Simulation summary

When Ba7SiO4(BO3)3Br (space group P63mc) is calculated with r2SCAN, the bromine electric field gradient (V_zz) is -4.66 ×10²¹ V/m², the electric field gradient asymmetry η at the bromine nucleus is 0.00, the absolute value of the nuclear quadrupole coupling constant of bromine is 34.8 MHz and the highest ν_NQR(Br) is 17.4 MHz.
We ran r2SCAN on WRuP (space group Pnma) and found that its phosphorus electric field gradient (V_zz) is 2.73 ×10²¹ V/m² and its electric field gradient asymmetry η at the phosphorus nucleus is 0.41.